## Cl [No. 217]
HSE06+D3 results
computed electronic band gap: 3.64 eV

## AgCa2 [No. 140]
DFT-r2SCAN results
N(E) within ~0.2 eV of E_F: 0.719 states/eV per atom